Compound	Space group	Case	Theory	Remark	Result
TiWO5	Amm2	-	LDA	-	energy of formation -2.79 eV/atom
cubic perovskite potassium niobium oxide	-	-	GW (G₀W₀@PBEsol)	-	calculated band gap 2.59 eV
Au3CuSn4	P2/m	-3% uniaxial strain along [001], other dimensions held	r²SCAN	-	density of states within about 0.2 eV of the Fermi level 0.307 states/eV per atom; energy relative to the unstrained cell 7.927 meV/atom; uniaxial stress, positive in tension -3.849 GPa
Pb2STe	#129	-	PBEsol	-	volume 29.6 Å³/atom
vacancy-ordered double perovskite rubidium hexabromostannate	-	on the lattice of K2SnBr6	PBE	-	Poisson's ratio (Hill average) 0.294; longitudinal speed of sound in a polycrystal 2.311 km/s; transverse speed of sound in a polycrystal 1.248 km/s; elastic Debye temperature 125.9 K
MnFePtNi	#47	+3% uniaxial strain along [001]	MACE-MPA-0 (machine-learned potential)	-	volume 13.2 Å³/atom
calcite-type nickel(II) carbonate	-	-	PBEsol	doubtful	hole mass (harmonic mean over directions) 3.062 m_e
Sn3Si2C3	#38	at 9 GPa	PBE	-	volume 16.5 Å³/atom
Cd2Pb2S3Se	#156	-	PW91	-	calculated smallest direct gap 1.598 eV
ScAlO3 (scandium aluminate)	#155	-	optB86b-vdW	doubtful	hole mass (harmonic mean over directions) 1.803 m_e
2H-silicon carbide	-	+0.75% biaxial strain in the (0001) plane	PBE	-	energy relative to the unstrained cell 2.074 meV/atom; mean in-plane stress, positive in tension 4.260 GPa
In2PAs	#115	+3% uniaxial strain along [001]	PBEsol	-	volume 27.0 Å³/atom